{"formula": "gas-phase reaction MoH2Cp2 + Si(OH)(OSiH3)3 → MoHCp2(OH) + SiH(OSiH3)3", "case": "second reactant: a molecular model of a lone silanol; surface modeled: silica", "xc": "transition-state theory with Eckart tunneling on ωB97M-V//ωB97X-D3(BJ)", "remark": "not checked against measurements", "common logarithm of the limiting high-pressure reaction probability per collision at 100 °C": -33.7, "common logarithm of the limiting high-pressure reaction probability per collision at 200 °C": -28.2, "common logarithm of the limiting high-pressure reaction probability per collision at 300 °C": -24.7, "common logarithm of the limiting high-pressure reaction probability per collision at 400 °C": -22.2}
{"formula": "Ru(0001) (clean surface)", "case": "C atom (bonded to 3 H and N; one of 2 alike) of intact adsorbed SiMe3(NMe2), surface concentration Γ = 0.99 nm⁻²", "xc": "r²SCAN ΔSCF on r²SCAN+rVV10 geometries", "remark": "its lab check passed, but had no case like this", "carbon 1s electron binding energy below the Fermi level after calibration against a single experimental peak [eV]": 285.54}
{"formula": "Ga2O3 in the amorphous phase", "case": "Ga atom (bonded to 5 O; 3.19 Å from the defect) at interstitial H (charge +1; as a hydroxyl; nearest metals Ga at 2.5 Å, Ga at 2.6 Å, Ga at 2.6 Å, Ga at 3.2 Å and Ga at 3.3 Å)", "xc": "r2SCAN", "remark": "not checked against measurements; a learned potential made the glass; without the cell's charged background, about 0.2 eV higher per unit of positive charge; with the core hole its sign may differ", "initial-state ΔBE(Ga 1s) vs. the Ga mean in the defect-free film [eV]": 0.20, "Ga 1s binding energy shift in the initial-state approximation, relative to the same atom without the defect [eV]": 0.08}
{"formula": "H-terminated Ge(110) (apart from the reaction site)", "case": "band of the Ge-H stretch of GeH bonded to three Ge (one mode per cell) at the reacting site before the step SiH2Cl2(g) → SiHCl2* + H* (at two bonded surface atoms (bare Ge and bare Ge)), in-plane cell area of 1.4 nm²", "xc": "rev-vdW-DF2", "average length of the bonds undergoing the stretching vibration [Å]": 1.566}
{"formula": "bare AlN(10-10)", "case": "C atom (bonded to H and 2 C, and to Al of the surface; one of 2 alike) of intact adsorbed RuCp2, coverage 1.08 per nm²", "xc": "PBEsol ΔSCF on r²SCAN+rVV10 geometries", "remark": "not checked against measurements; partly dissociated, with a bond stretched by over 18%", "core-level C 1s binding-energy shift (relative to C bonded to H, 2 C and Ru in gaseous RuCp2) [eV]": -0.69}
{"formula": "reactant adduct in the vapor-phase ligand-exchange step MoOCl3 + BH3 → MoH(O)Cl2 + BH2Cl", "case": "calculated as a doublet", "xc": "ωB97X-D3(BJ)", "length of the Mo–Cl bond that is cleaved in the reaction [Å]": 2.23, "Mayer bond order of the Mo–Cl bond broken in the reaction": 1.15, "length of the B–H bond that is cleaved in the reaction [Å]": 1.31, "Mayer bond order of the B–H bond broken in the reaction": 0.57, "Mo-H bond distance (bond that forms during the reaction) [Å]": 1.92, "MBO of the Mo–H bond that forms in the reaction": 0.37}
{"formula": "first intermediate in the aqueous cleavage of the Ge-O bond of Ge(OH)3-OSiH3 (a cluster model of SiGe's oxide) by two HF", "case": "3 further explicit waters, etchant at 1 mol/L, its parts already together, associative path; at this point: adduct", "xc": "ωB97M-V/SMD//B3LYP-D4", "WBI of the Ge–O bond to the leaving group": 0.71, "partial charge on the central Ge from IAO population analysis [e]": 1.78, "IAO atomic charge on the departing O atom [e]": -0.98, "Ge–F Wiberg index for the newly created bond": 0.49}
{"formula": "InGaZnO4 (amorphous, low density, 5.53 g/cm³)", "case": "O atom (neighbours Ga at 1.96 Å (which has 5 O), Zn at 1.96 Å (4 O), In at 2.17 Å (5 O), In at 2.22 Å (5 O); 2.54 Å from the defect) at interstitial H (charge -1; as H on metal; nearest metals In at 1.9 Å, In at 2.0 Å, Zn at 2.2 Å, Ga at 3.2 Å and Zn at 3.3 Å)", "xc": "HSE06 ΔSCF on r²SCAN geometries", "remark": "not checked against measurements; a learned potential made the glass; usually not the lowest form at this charge; without the cell's charged background, about 0.2 eV higher per unit of positive charge", "O 1s XPS binding energy shift vs. the mean over O atoms in the defect-free film [eV]": -0.10}